First-principles data

With r2SCAN+D3(BJ), we obtain for Th3P4-type Pa3As4 a density of electronic states g(E) within roughly 0.4 eV on either side of the Fermi level of 1.613 states/eV per atom.
With mBEEF, we obtain for Pt substituting for Rh (PtRh) in Nb6FeRh intermetallic in Pm-3, #200 (site fraction 1/4) (remark: doubtful: the average over energy may be far from the value at the Fermi level itself, and can even change the other way) a density of electronic states g(E) within roughly 0.4 eV on either side of the Fermi level of 0.788 states/eV per atom.